1. Zr2MoB6(10-10) slab (space group P6/mmm), 4.6 Å film: PBEsol surface energy 3.04 J/m²
2. Ta2WO6 (space group P42/mnm), (001) surface, 4.2 Å film: PBEsol surface energy 2.00 J/m²
3. Ti4MoBi (space group C2/m), (110) surface, 12.9 Å film: r2SCAN surface energy 1.64 J/m²
4. YGa3(111) slab (space group Pm-3m), 7.3 Å film: LDA (remark: doubtful: it includes the strain energy of another functional's geometry) surface energy 1.23 J/m²
5. CaRhGeSi2(100) slab (space group I4mm), 6.2 Å film: HSE06 (remark: doubtful: it includes the strain energy of another functional's geometry) surface energy 1.02 J/m²
6. MgHfAs2(10-10) slab (space group R-3m), 4.4 Å film: PET-OMat-S (machine-learned potential) surface energy 0.82 J/m²
7. ZrNiGe(10-10) slab (space group P6_3mc), 7.1 Å film: HSEsol (remark: doubtful: it includes the strain energy of another functional's geometry) surface energy 2.58 J/m²
8. Sc3Zr2Co2(001) slab (space group C2/m), 7.4 Å film: SevenNet-l3i5 (machine-learned potential) surface energy 0.97 J/m²
9. ordered In0.2Ga0.4Al0.4N(110) slab (space group I4mm), 6.4 Å film: HSE06 surface energy 0.85 J/m²
10. Rb2NiH4(100) slab (space group I4/mmm), 14.6 Å film: r2SCAN surface energy 0.25 J/m²
11. Ni3Sn (space group P63/mmc), (10-10) surface, 9.1 Å film: HSE03 (remark: doubtful: it includes the strain energy of another functional's geometry) surface energy 1.50 J/m²
12. Lu2Te3(001) slab (space group Fddd), 18.9 Å film: HSE06 surface energy 0.36 J/m²
13. Y2Co2Zn(100) slab (space group Immm), 6.1 Å film: PET-OMat-S (machine-learned potential) surface energy 1.33 J/m²
14. LiFeO3(100) slab (space group Pnna), 9.5 Å film: r2SCAN+rVV10 (remark: not the ground state; doubtful: it includes the strain energy of another functional's geometry) surface energy 1.38 J/m²
15. Hf2FeIn(110) slab (space group P4/mmm), 6.4 Å film: MACE-MPA-0 (machine-learned potential) surface energy 1.40 J/m²
16. ordered Mg0.5Cd0.25Zn0.25O(100) slab (space group I-42m), 11.8 Å film: r2SCAN+D3(BJ)-ATM surface energy 2.72 J/m²